DFT results

Within BEEF-vdW on rescaled rev-vdW-DF2 geometries, inward diffusion of N at the Ru(10-10) surface (the most weakly bound atom of an adsorbed layer of 4.3 N atoms/nm² (3 per cell), with the others left on the surface, from its most stable site up to 2.15 Å deep to that 2.15 to 4.3 Å deep) (remark: not checked against measurements) is found to have an overall barrier height excluding zero-point energy of 2.11 eV.